{"compound": "ordered ZrW0.5Mo1.5", "space_group": "#166", "method": "DFT (r2SCAN)", "smallest molybdenum–molybdenum separation d_min [Å]": 2.68, "first-neighbor distance r(W–Mo) [Å]": 2.69, "first-neighbor distance r(Zr–W) [Å]": 3.15}
{"compound": "PdSnZr", "space_group": "#62", "method": "DFT (r2SCAN)", "first-neighbor distance r(Pd–Sn) [Å]": 2.68, "first-neighbor distance r(Zr–Sn) [Å]": 2.94}